DFT results

r2SCAN+rVV10 gives Ca6P3O [Cmc21] an electric field gradient V_zz at O of -1.09 ×10²¹ V/m², a η_Q(O) of 0.16, a size of the O NMR quadrupolar coupling C_Q of 0.674 MHz and a highest pure quadrupole resonance frequency of oxygen of 0.201 MHz. r2SCAN meta-GGA predicts that In₂NiDy [Cmcm, No. 63] has an electric field gradient V_zz at Ni of 2.84 ×10²¹ V/m², a η_Q(Ni) of 0.59, a size of the Ni NMR quadrupolar coupling C_Q of 11.1 MHz, a highest pure quadrupole resonance frequency of nickel of 5.88 MHz, an electric field gradient V_zz at In of 9.11 ×10²¹ V/m² and a η_Q(In) of 0.04. r2SCAN meta-GGA predicts that Co2RhSi2 [P4/mbm] has an electric field gradient V_zz at Co of 4.15 ×10²¹ V/m², a η_Q(Co) of 0.84, a size of the Co NMR quadrupolar coupling C_Q of 42.2 MHz, a highest pure quadrupole resonance frequency of cobalt of 8.35 MHz, an electric field gradient V_zz at Rh of -3.39 ×10²¹ V/m² and a η_Q(Rh) of 0.00. r2SCAN+rVV10 predicts that MgEuNa₂Sb₂ [Pmc2₁, No. 26] has an electric field gradient V_zz at Eu of 6.12 ×10²¹ V/m², a η_Q(Eu) of 0.43, a size of the Eu NMR quadrupolar coupling C_Q of 134 MHz, a highest pure quadrupole resonance frequency of europium of 38.8 MHz, an electric field gradient V_zz at Mg of -0.89 ×10²¹ V/m² and a η_Q(Mg) of 0.87. r2SCAN meta-GGA gives VCdNaO₄ [Cmcm, No. 63] an electric field gradient V_zz at Na of -1.68 ×10²¹ V/m², a η_Q(Na) of 0.51, a size of the Na NMR quadrupolar coupling C_Q of 4.21 MHz, a highest pure quadrupole resonance frequency of sodium of 2.20 MHz, an electric field gradient V_zz at Cd of 4.68 ×10²¹ V/m² and a η_Q(Cd) of 0.75. r2SCAN meta-GGA gives HfNbMo6 [Amm2] an electric field gradient V_zz at Hf of -4.04 ×10²¹ V/m², a η_Q(Hf) of 0.25, a size of the Hf NMR quadrupolar coupling C_Q of 329 MHz, a highest pure quadrupole resonance frequency of hafnium of 70.1 MHz, an electric field gradient V_zz at Nb of -0.71 ×10²¹ V/m² and a η_Q(Nb) of 0.76. r2SCAN meta-GGA predicts that IrY₄Te [Pnma, No. 62] has an electric field gradient V_zz at Te of -8.33 ×10²¹ V/m² and a η_Q(Te) of 0.71. r2SCAN meta-GGA gives Mo₃La₂O₁₂ [P-42₁m, No. 113] an electric field gradient V_zz at La of -8.04 ×10²¹ V/m², a η_Q(La) of 0.01, a size of the La NMR quadrupolar coupling C_Q of 40.1 MHz and a highest pure quadrupole resonance frequency of lanthanum of 8.58 MHz. r2SCAN meta-GGA gives Sn₄Ga₃PdBa₂ [P-4m2, No. 115] an electric field gradient V_zz at Ba of -3.23 ×10²¹ V/m², a η_Q(Ba) of 0.48, a size of the Ba NMR quadrupolar coupling C_Q of 18.4 MHz, a highest pure quadrupole resonance frequency of barium of 9.57 MHz, an electric field gradient V_zz at Pd of -3.09 ×10²¹ V/m² and a η_Q(Pd) of 0.00. r2SCAN meta-GGA predicts that LiSiF5 [C2/c] has an electric field gradient V_zz at Li of 0.052 ×10²¹ V/m², a η_Q(Li) of 0.20, a size of the Li NMR quadrupolar coupling C_Q of 0.050 MHz, a highest pure quadrupole resonance frequency of lithium of 0.025 MHz, an electric field gradient V_zz at Si of 5.81 ×10²¹ V/m² and a η_Q(Si) of 0.14. r2SCAN meta-GGA predicts that Al₃CoY [Pnma, No. 62] has an electric field gradient V_zz at Y of 6.02 ×10²¹ V/m², a η_Q(Y) of 0.65, an electric field gradient V_zz at Co of 3.23 ×10²¹ V/m², a η_Q(Co) of 0.84, a size of the Co NMR quadrupolar coupling C_Q of 32.8 MHz and a highest pure quadrupole resonance frequency of cobalt of 6.50 MHz. r2SCAN meta-GGA gives Ti2Ta2Zn [Fmmm] an electric field gradient V_zz at Ti of -1.57 ×10²¹ V/m², a η_Q(Ti) of 0.89, a size of the Ti NMR quadrupolar coupling C_Q of 9.35 MHz, a highest pure quadrupole resonance frequency of titanium of 1.84 MHz, an electric field gradient V_zz at Ta of -10.9 ×10²¹ V/m² and a η_Q(Ta) of 0.14. r2SCAN meta-GGA gives Au₂LaGe [P6₃/mmc, No. 194] an electric field gradient V_zz at La of -0.62 ×10²¹ V/m², a η_Q(La) of 0.00, a size of the La NMR quadrupolar coupling C_Q of 3.10 MHz, a highest pure quadrupole resonance frequency of lanthanum of 0.665 MHz, an electric field gradient V_zz at Ge of -7.96 ×10²¹ V/m² and a η_Q(Ge) of 0.00. r2SCAN meta-GGA gives Fe₂ScP₂ [I4/mmm, No. 139] an electric field gradient V_zz at Sc of -1.88 ×10²¹ V/m², a η_Q(Sc) of 0.00, a size of the Sc NMR quadrupolar coupling C_Q of 9.99 MHz, a highest pure quadrupole resonance frequency of scandium of 2.14 MHz, an electric field gradient V_zz at Fe of -0.70 ×10²¹ V/m² and a η_Q(Fe) of 0.00. r2SCAN+rVV10 gives Rb2KAcCl6 [P21/c] an electric field gradient V_zz at Rb of 2.18 ×10²¹ V/m², a η_Q(Rb) of 1, a size of the Rb NMR quadrupolar coupling C_Q of 7.03 MHz, a highest pure quadrupole resonance frequency of rubidium of 4.06 MHz, an electric field gradient V_zz at K of 0.65 ×10²¹ V/m² and a η_Q(K) of 0.77. r2SCAN meta-GGA predicts that K₂RbH₃ [P-3m1, No. 164] has an electric field gradient V_zz at Rb of -2.25 ×10²¹ V/m², a η_Q(Rb) of 0.00, a size of the Rb NMR quadrupolar coupling C_Q of 7.25 MHz, a highest pure quadrupole resonance frequency of rubidium of 3.63 MHz, an electric field gradient V_zz at K of 0.37 ×10²¹ V/m² and a η_Q(K) of 0.00. r2SCAN meta-GGA predicts that MnCu4Zn7 [P-1] has an electric field gradient V_zz at Mn of 1.76 ×10²¹ V/m², a η_Q(Mn) of 0.96, a size of the Mn NMR quadrupolar coupling C_Q of 14.1 MHz and a highest pure quadrupole resonance frequency of manganese of 3.75 MHz. r2SCAN meta-GGA predicts that SnRh₅Sc₂Ge₂ [P4/mbm, No. 127] has an electric field gradient V_zz at Sc of 2.24 ×10²¹ V/m², a η_Q(Sc) of 0.29, a size of the Sc NMR quadrupolar coupling C_Q of 11.9 MHz, a highest pure quadrupole resonance frequency of scandium of 2.54 MHz, an electric field gradient V_zz at Sn of -0.64 ×10²¹ V/m² and a η_Q(Sn) of 0.00. r2SCAN meta-GGA predicts that sodalite-type Al₆Ca₄O₁₂S [I-43m, No. 217] has an electric field gradient V_zz at S of 0.00 ×10²¹ V/m². r2SCAN meta-GGA gives Ni4CdP3 [Imm2] an electric field gradient V_zz at Cd of 3.82 ×10²¹ V/m² and a η_Q(Cd) of 0.21. r2SCAN meta-GGA predicts that LuNiGa [Pnma] has an electric field gradient V_zz at Lu of 6.73 ×10²¹ V/m², a η_Q(Lu) of 0.90, a size of the Lu NMR quadrupolar coupling C_Q of 568 MHz, a highest pure quadrupole resonance frequency of lutetium of 111 MHz, an electric field gradient V_zz at Ni of 3.74 ×10²¹ V/m² and a η_Q(Ni) of 0.55. r2SCAN+rVV10 gives C₁₃H₁₆O₄S [P2₁, No. 4] an electric field gradient V_zz at S of -1.69 ×10²¹ V/m², a η_Q(S) of 0.25, a size of the S NMR quadrupolar coupling C_Q of 2.83 MHz and a highest pure quadrupole resonance frequency of sulfur of 1.43 MHz. r2SCAN meta-GGA gives Ga₂ZnCuSr₂ [Ibam, No. 72] an electric field gradient V_zz at Ga of 1.23 ×10²¹ V/m², a η_Q(Ga) of 0.07, a size of the Ga NMR quadrupolar coupling C_Q of 5.07 MHz and a highest pure quadrupole resonance frequency of gallium of 2.54 MHz. r2SCAN meta-GGA gives CrAgO₄ [P2₁/c, No. 14] an electric field gradient V_zz at Ag of -7.71 ×10²¹ V/m², a η_Q(Ag) of 0.49, an electric field gradient V_zz at Cr of -2.17 ×10²¹ V/m², a η_Q(Cr) of 0.57, a size of the Cr NMR quadrupolar coupling C_Q of 7.86 MHz and a highest pure quadrupole resonance frequency of chromium of 4.14 MHz. r2SCAN meta-GGA predicts that La2TiIr3P4 [P-4m2] has an electric field gradient V_zz at La of 2.84 ×10²¹ V/m², a η_Q(La) of 0.67, a size of the La NMR quadrupolar coupling C_Q of 14.2 MHz, a highest pure quadrupole resonance frequency of lanthanum of 2.89 MHz, an electric field gradient V_zz at Ti of 1.82 ×10²¹ V/m² and a η_Q(Ti) of 0.00. r2SCAN meta-GGA predicts that Cu₂AcKH₆ [C2/c, No. 15] has an electric field gradient V_zz at Cu of 7.57 ×10²¹ V/m², a η_Q(Cu) of 0.33, a size of the Cu NMR quadrupolar coupling C_Q of 40.2 MHz and a highest pure quadrupole resonance frequency of copper of 20.5 MHz. r2SCAN meta-GGA gives Rb2RaCd2O4 [C2/m] an electric field gradient V_zz at Rb of 7.97 ×10²¹ V/m², a η_Q(Rb) of 0.34, a size of the Rb NMR quadrupolar coupling C_Q of 25.7 MHz, a highest pure quadrupole resonance frequency of rubidium of 13.1 MHz, an electric field gradient V_zz at Ra of -33.5 ×10²¹ V/m² and a η_Q(Ra) of 0.96. r2SCAN meta-GGA predicts that Y2NCl3 [Pbcn] has an electric field gradient V_zz at Y of 9.83 ×10²¹ V/m², a η_Q(Y) of 0.50, an electric field gradient V_zz at N of -0.98 ×10²¹ V/m², a η_Q(N) of 0.43, a size of the N NMR quadrupolar coupling C_Q of 0.486 MHz and a highest pure quadrupole resonance frequency of nitrogen of 0.417 MHz. r2SCAN meta-GGA gives Fe2GeP [P21/c] an electric field gradient V_zz at Ge of 8.63 ×10²¹ V/m², a η_Q(Ge) of 0.51, a size of the Ge NMR quadrupolar coupling C_Q of 40.9 MHz, a highest pure quadrupole resonance frequency of germanium of 6.67 MHz, an electric field gradient V_zz at P of -4.31 ×10²¹ V/m² and a η_Q(P) of 0.69. r2SCAN meta-GGA predicts that ordered YGe₀.₅Si₀.₅ [P2₁/m, No. 11] has an electric field gradient V_zz at Ge of -8.25 ×10²¹ V/m², a η_Q(Ge) of 0.38, a size of the Ge NMR quadrupolar coupling C_Q of 39.1 MHz, a highest pure quadrupole resonance frequency of germanium of 6.44 MHz, an electric field gradient V_zz at Si of -3.54 ×10²¹ V/m² and a η_Q(Si) of 0.36. r2SCAN meta-GGA gives AlCoY₃S₇ [P6₃, No. 173] an electric field gradient V_zz at Y of -5.66 ×10²¹ V/m², a η_Q(Y) of 0.22, an electric field gradient V_zz at Co of 11.3 ×10²¹ V/m², a η_Q(Co) of 0.00, a size of the Co NMR quadrupolar coupling C_Q of 115 MHz and a highest pure quadrupole resonance frequency of cobalt of 24.6 MHz. r2SCAN meta-GGA predicts that Cr₂HgS₄ [Fd-3m, No. 227] has an electric field gradient V_zz at Hg of 0.00 ×10²¹ V/m², an electric field gradient V_zz at Cr of -1.31 ×10²¹ V/m², a η_Q(Cr) of 0.00, a size of the Cr NMR quadrupolar coupling C_Q of 4.73 MHz, a highest pure quadrupole resonance frequency of chromium of 2.37 MHz and an electric field gradient V_zz at S of 4.67 ×10²¹ V/m².